Calculated properties

crystal; symmetry; case; method; remark; smallest-magnitude principal value of the ⁷³Ge hyperfine tensor [MHz]; ⁷³Ge A-tensor principal component (second largest in magnitude) [MHz]; ⁷³Ge A-tensor eigenvalue of largest magnitude [MHz]
diamond-cubic Ge; Fd-3m; Pt on Ge's site, at the measured lattice, charge +1, spin 1/2, about C3v symmetry, nucleus: Ge with 1 Pt at 2.41 Å and 3 Ge at 2.46 Å, 2.41 Å from the atom with the most spin; HSE06; "sensitive to the k-mesh; rough, as it's sensitive to the k-mesh; the isotropic part lacks core polarization"; -56.6; -56.6; -87.0